Simulation summary

| crystal | symmetry | case | functional | remark | result |
|---|---|---|---|---|---|
| Au2 Ti1 | No. 139 | pair of Au_Ti and Ti_Au antisite defects, charge: 0 | r2SCAN meta-GGA | - | energy to exchange two nearby atoms 2.23 eV |
| hafnium oxide (HfO2) | No. 29 | fluorine on the oxygen site next to aluminum on the hafnium site (FO–AlHf) | HSE06 hybrid DFT | the host may rearrange around Al_Hf–F_O(+2) | net spin moment (charge +2) 2 μB |
| (100) As2 Sr4 Te1 surface | No. 227 | top layer half a layer of Te, then 2 Sr, from the bulk band edges | HSE06 hybrid DFT | - | ionization potential 4.2 eV |
| (11-20) Cd1 Se1 Te1 Zn1 surface | No. 160 | top layer Cd1 Se1 Te1 Zn1, then Cd1 Se1 Te1 Zn1 | r2SCAN+rVV10 | - | tensile surface stress averaged over directions 0.3 N/m |